{"formula": "monoclinic HfO2", "sg": "P21/c", "case": "vanadium (V, which isn't a vacancy) on Hf's site, net spin 1 μB at charge 0 and 2 μB at charge -1", "xc": "HISS", "remark": "such values missed their lab check", "relaxation energy (charge 0, from the geometry of charge -1) [eV]": 1.16, "Huang Rhys factor (charge 0, from the geometry of charge -1)": 23, "effective phonon energy (charge 0, along the 0/-1 configuration coordinate) [meV]": 44, "relaxation energy (charge -1, from the geometry of charge 0) [eV]": 1.32, "Huang Rhys factor (charge -1, from the geometry of charge 0)": 28, "effective phonon energy (charge -1, along the 0/-1 configuration coordinate) [meV]": 42}